formula & space group & case & theory & result \\
\hline
ordered Cs$_{0.5}$K$_{0.5}$AlTe$_2$ & C2, No. 5 & - & r2SCAN meta-GGA & electron effective mass 0.75 m_e \\
WB & C2/c, No. 15 & indium-for-tungsten substitution, 1 out of 14 & MACE-MPA-0 (machine-learned potential) & substitutional energy 3.5 eV \\
Rb$_2$NaP & P6$_3$/mmc, No. 194 & - & PET-OMAD-S (machine-learned potential) & K$_0$ 15 GPa \\
Co$_3$NiAl$_3$ & R3m, No. 160 & ruthenium-for-cobalt substitution (site 1 of 3), 16.7% Ru-doped & DFT (PBEsol) & mean density of states in a window of roughly ±0.4 eV centred on E$_F$ 1.026 states/eV per atom; spin polarisation in the vicinity of the Fermi level -42.87 %; maximum local spin moment 1.296 μB \\